First-principles data

α-quartz SiO2(0001) with 9.7 Q2 silanols (OH groups) per nm², etch step (*O)2SiF2 + HF(g) + H2O(g) → (*O)SiF3 + *OH + H2O(g) (HF breaking the Si-O back bond, with H2O as the proton's relay), 1.44 nm² surface cell by ωB97M-V//r2SCAN+rVV10 with a CCSD(T) cluster correction (remark: not checked against measurements; a better way to the gas may need less) -> desorption energy of the gaseous product 0.54 eV